According to PBEsol, orthorhombic Ag₃AuAl₂ (Amm2) has a mean Ag–neighbor distance (14 nearest neighbors) of 2.944 angstrom.